DFT results

HSE06 predicts that a (100) slab of In2Al3P2As3 [Imm2] (8.1 Å thick) has a theoretical direct gap E_g,dir of 2.080 eV.
optB88-vdW gives the (11-20) surface of Sr2CN2F2 [P-3m1] (6.0 Å film) a theoretical direct gap E_g,dir of 2.415 eV.